Computed values

SnS2/In2Te3 heterobilayer with polar α-In2Se3-type In2Te3, 2×2 on √3×√3 R30°, polar layer lattice-matched by strain and polarized toward SnS2, contact on its tetrahedral side; rev-vdW-DF2 with spin-orbit coupling (remark: not checked against measurements; rough, as the gap is nearly or fully closed); valence band maximum relative to the vacuum above (at 0.27 of the way from Γ to K in the supercell's folded zone) -5.421 eV; layer 1 contribution to the VBM (layers counted from the bottom) 100 %; layer 2 contribution to the VBM (layers counted from the bottom) 0.00 %; E_CBM at the supercell Γ point with the upper vacuum level set to zero -5.480 eV; CBM weight on layer 1 from the bottom 3 %; CBM weight on layer 2 from the bottom 97 %